Computed values

According to transition-state theory on r²SCAN+rVV10, methoxytrimethylsilane adsorbed on methyl-functionalized amorphous SiO₂ (model of SiOCH) with 2.8 Si-CH₃/nm² and 1.4 OH/nm² (A = 1.45 nm², P = 10 Pa) (remark: not checked against measurements; one patch of a glass that a learned potential made; the slab may have a lower form) has a log10 of the fractional coverage of physisorbed or chemisorbed intact molecules in equilibrium with the gas at 250 °C, not counting reactions of -6.3.